Calculated properties

Calculations on a (112̄0) slab of ScYLa₂ [R3m, #160] (d_slab = 5.3 Å) with DFT-PBEsol yield a work function φ of 2.91 eV.
With DFT-PBEsol, we obtain for a (100) slab of double perovskite ReCaBa₂O₆ [I4/m, #87] (d_slab = 8.8 Å) a work function φ of 2.92 eV.
With DFT-HSE06, we obtain for a (001) slab of ReSeTe [F4̄3m, #216] (d_slab = 15.3 Å) a work function φ of 4.68 eV.
Calculations on a (100) slab of AgMoZr₆ [C2/m, #12] (d_slab = 11.6 Å) with DFT-r2SCAN yield a work function φ of 3.87 eV.
Calculations on the (110) surface of rock-salt GaN [Fm-3m] (4.5 Å film) with DFT-HSE06 yield a work function φ of 4.84 eV. Measurements on GaN (P63mc) find a work function of 4.1 eV.
With MS-PBEl, we obtain for a (001) slab of Sn₂CuBa [Cmcm, #63] (d_slab = 4.6 Å) a work function φ of 3.17 eV.
Calculations on a (101̄0) slab of GaCo₃Ti₂ [P3̄m1, #164] (d_slab = 10.6 Å) with WC (remark: doubtful) yield a work function φ of 3.82 eV.
With r2SCAN+rVV10, we obtain for a (112̄0) slab of In₆Cu₃Co [P3m1, #156] (d_slab = 4.5 Å) a work function φ of 4.34 eV.
With DFT-r2SCAN, we obtain for a (100) slab of In₂Ag₆Au₃ [C2/m, #12] (d_slab = 8.7 Å) a work function φ of 4.25 eV.
With DFT-PBEsol, we obtain for a (101̄0) slab of InNi₂Mg [P6₃/mmc, #194] (d_slab = 11.1 Å) a work function φ of 4.54 eV.
With optPBE-vdW, we obtain for a (101̄0) slab of Al₃CuAu₂Hf₃ [P6̄2m, #189] (d_slab = 17.5 Å) a work function φ of 4.24 eV.
Calculations on a (110) slab of niobium diphosphide (NbP₂) [C2/m, #12] (d_slab = 12.0 Å) with DFT-PBEsol yield a work function φ of 5.03 eV.
With DFT-PBEsol, we obtain for a (001) slab of B20 nickel monosilicide (d_slab = 4.5 Å) a work function φ of 4.82 eV. As measured, NiSi (Pnma) has a work function of 4.82 eV.
With v2-sregTM, we obtain for the (010) surface of Pt2GeBi [Pbcm] (10.9 Å film) a work function φ of 4.41 eV.
Calculations on a (100) slab of SnAgNi₂ [Ama2, #40] (d_slab = 4.4 Å) with DFT-r2SCAN yield a work function φ of 4.53 eV.
With r2SCAN+rVV10, we obtain for a (110) slab of Zn₂Pd₃Nb [P4/mmm, #123] (d_slab = 8.0 Å) a work function φ of 4.53 eV.
Calculations on the (100) surface of La8AgGa2 [C2/m] (18.1 Å film) with mBEEF yield a work function φ of 2.90 eV.
With DFT-r2SCAN, we obtain for a (112̄0) slab of PdIr₂Cr [R3̄m, #166] (d_slab = 6.7 Å) a work function φ of 4.56 eV.
Calculations on the (11-20) surface of θ-TaN [P-6m2] (5.9 Å film) with DFT-PBEsol yield a work function φ of 4.46 eV. Experimentally, TaN (phase not stated) has a work function of 4.3 eV (film, approximate, gate metal).
With DFT-r2SCAN, we obtain for a (100) slab of In₂AgAu₆ [P4₂/mnm, #136] (d_slab = 13.3 Å) a work function φ of 4.55 eV.
With DFT-r2SCAN, we obtain for a (110) slab of SnAuCa₄N₂ [Amm2, #38] (d_slab = 4.3 Å) a work function φ of 3.19 eV.
Calculations on the (10-11) surface of Ti2Ta [P6/mmm] (11.3 Å film) with MGGAC (remark: doubtful: a label or description may not fit the structure that was computed) yield a work function φ of 4.61 eV.
With DFT-PBEsol, we obtain for the (10-11) surface of Co3Sn4 [R-3m] (10.3 Å film) a work function φ of 4.36 eV.
With r2SCAN+rVV10, we obtain for the (100) surface of Co2NiAl5 [I4mm] (9.9 Å film) a work function φ of 4.62 eV.